First-principles data

At the vdW-DF2 level, a (11-20)-oriented surface of MoGeO2 [R-3m] (5.6 Å film) shows a calculated band gap E_g of 0.00 eV.

According to PET-OMat-S (machine-learned potential), ordered CsMg0.5Cd0.5Sb0.75As0.25 [Fmm2] has a heat of formation of -0.51 eV per atom.